Computed values

compound; space group; system; method; remark; result
CaCuGeH; P4/nmm; -; r²SCAN; -; density of states within about 0.2 eV of the Fermi level 0.323 states/eV per atom
RbAsCl3F; P1; (001) biaxial strain, ε∥ = -4.5%, ε⊥ = 0; GGA-PBEsol; doubtful; "shortest distance from F to its first shell of neighbours 1.768 Å; longest distance from F to its first shell of neighbours 1.768 Å"
MgAgCu intermetallic; P4/nmm; -; r²SCAN; -; resistivity times mean free path, ρλ (along c) 10.70 10⁻¹⁶ Ω m²
ordered Zn0.5Cd0.5Se0.25Te0.75; C2; -; HSE; -; mean distance from the Se site to its 4 nearest neighbours 2.591 Å
ordered Mg0.4Cd0.4Zn0.2Te; R3m; -; GGA-PBEsol; -; "lowest optical phonon at the zone centre (negative if imaginary) 20.17 cm⁻¹; mean lattice thermal conductivity at 300 K 4.289 W/(m K); lattice thermal conductivity across the c axis at 300 K 4.696 W/(m K); lattice thermal conductivity along the c axis at 300 K 3.475 W/(m K); mean lattice thermal conductivity at 300 K with a single isotope of each element 4.372 W/(m K)"
CoNi2Al3 intermetallic; P-3m1; -; HSE; -; density of states within about 0.2 eV of the Fermi level 0.493 states/eV per atom
ordered Cs1.5K0.5Pb2O3; R3; -; MACE-MPA-0 (machine-learned potential); -; "transverse speed of sound in a polycrystal 1.270 km/s; elastic Debye temperature 140.1 K"
Nb3Ru4Ag; I4/mmm; -; r²SCAN; -; volume 15.6 Å³/atom
Ga4Al3P4As3; R3m; -; GGA-PBEsol; -; energy of formation -0.42 eV/atom
Pt2IrZn; Cmmm; on the lattice of Pt2NiZn; rSCAN; -; "density of states within about 0.2 eV of the Fermi level 0.616 states/eV per atom; mean Fermi velocity 5.847 10⁵ m/s"
Pt3Te2; R32; -; HISS; -; volume 20.8 Å³/atom
Cu2ZrBi2 intermetallic; P-3m1; -; HSE12; -; density of states within about 0.2 eV of the Fermi level 0.261 states/eV per atom
LiCd2GaS4; I-42m; +3% biaxial strain in the (001) plane, other dimensions held; PET-OMat-S (machine-learned potential); -; "energy relative to the unstrained cell 12.05 meV/atom; mean in-plane stress, positive in tension 2.584 GPa"
Cu2HfS3 (copper hafnium sulfide); C2/m; -; GGA-PBEsol; -; calculated smallest direct gap 0.540 eV
Li2SrTiO4 (lithium strontium titanium oxide); I-42m; -; rigid-ion Morse (force field); without LO-TO splitting; top optical phonon 732 cm-1
cubic CdO2; -; (110) plane strained biaxially by -1.2%; vdW-DF-C09; -; volume 12.4 Å³/atom
In2Al5As6Sb; R3m; -; GGA-PBEsol; -; calculated band gap 0.00 eV
Sc2RuIr; Cmmm; -; PBEsol+DMFT; -; calculated band gap 0.00 eV
AuAlS2 (gold aluminum sulfide); Pccm; -; r²SCAN+D3(BJ); -; "density 5.440 g/cm³; mean distance to the nearest neighbour 2.288 Å; lattice constant a 4.538 Å; lattice constant b 6.481 Å; lattice constant c 5.980 Å; shortest distance from Au to another atom 2.320 Å"
HfV2In4 intermetallic; I4/mmm; -; PBEsol+DMFT; -; "largest lasting moment of a d shell in the paramagnet 0.634 μB; largest instantaneous moment of a d shell 2.125 μB; mass enhancement of the quasiparticles 1.538"
LaRh2Si2C; I4/mmm; -; LDA; -; density of states within about 0.2 eV of the Fermi level 0.451 states/eV per atom
Ga5Al2NAs6; R3m; -; r²SCAN; without LO-TO splitting; top optical phonon 589 cm-1
TiZrGeSe6; R3; -; r²SCAN+SOC; -; density of states within about 0.2 eV of the Fermi level 0.254 states/eV per atom
MgPb2S2Se; I4/mmm; -; GGA-PBEsol; doubtful; mean electron mass 0.24 m_e